Computed values

Calculations on a Ga dangling bond (backed by three As) near the interface of HfO2 on GaAs(110) (0.9 Å into the GaAs from interface 1, the upper (110) face of GaAs against HfO2) with r2SCAN (remark: one site in one model; the same calculation in HSE06 failed its lab check on Si and SiC) yield a Fermi level position above the GaAs VBM where the stable charge state changes between +1 and 0 of 0.72 eV and a Fermi level position above the GaAs VBM where the stable charge state changes between 0 and -1 of 0.84 eV.
Calculations on an H interstitial near the interface of pseudomorphic Al0.25Ga0.75As with GaAs(001) (5.6 Å into the Al0.25Ga0.75As from interface 1, bonded to 1 As + 1 Ga at charge +1, bonded to 1 Al at charge -1) with HSE06 (remark: one site in one model; this method missed its lab check) yield a Fermi level position above the GaAs VBM where the stable charge state changes between +1 and -1 of 0.68 eV, a thermodynamic transition level (+1/-1), energy below the conduction band edge of GaAs of 0.57 eV, a Fermi level position above the Al0.25Ga0.75As VBM where the stable charge state changes between +1 and -1 of 0.81 eV and a thermodynamic transition level (+1/-1), energy below the conduction band edge of Al0.25Ga0.75As of 0.76 eV.